Calculated properties

formula, symmetry, theory, alloy formation enthalpy from the P-3m1 parent compounds SnS2 and PtS2 [meV atom⁻¹]
SnPtS4, P2/m, RPA@r2SCAN, -18.76